* gaseous Mn(CO)2⁻, triplet, anion of: dicarbonylmanganese: r²SCAN-D4//ωB97X-D3(BJ) (remark: the quintet is spin-contaminated, so the true gap may differ much; a ground state's spin is unsure) change in electronic energy from triplet to quintet 0.07 eV
* gaseous Nb(NEt2)2⁻, triplet, anion of: bis(diethylamido)niobium: ωB97M-V//ωB97X-D3(BJ) change in electronic energy from triplet to quintet 0.36 eV
* gaseous RhF5, name: rhodium pentafluoride: r²SCAN-D4//ωB97X-D3(BJ) change in electronic energy from triplet to quintet 0.18 eV
* gaseous Cr(acac)3⁺, triplet, cation of: tris(acetylacetonato)chromium: PBE0-D3(BJ)//ωB97X-D3(BJ) (remark: a ground state's spin is unsure) change in electronic energy from triplet to quintet 0.14 eV
* gaseous ReOCl, name: chlorooxorhenium: PBE0-D3(BJ)//ωB97X-D3(BJ) change in electronic energy from triplet to quintet 0.25 eV
* gaseous RuBr3⁺, triplet, cation of: ruthenium tribromide: r²SCAN-D4//ωB97X-D3(BJ) (remark: a ground state's spin is unsure) change in electronic energy from triplet to quintet 0.01 eV
* gaseous CrCp2, name: bis(cyclopentadienyl)chromium: PBE0-D3(BJ)//ωB97X-D3(BJ) change in electronic energy from triplet to quintet 0.22 eV
* gaseous Mn(EtCp)2⁺, triplet, cation of: bis(ethylcyclopentadienyl)manganese: r²SCAN-D4//ωB97X-D3(BJ) change in electronic energy from triplet to quintet 0.66 eV